First-principles data

When the (100) NbSiC2 surface (space group #31) (6.3 Å slab) is calculated with HSE06, the computed band gap is 0.4 eV.

We ran r2SCAN+rVV10 on the (010) VCr surface (space group #65) (4.1 Å slab) and found that its computed band gap is 0.0 eV.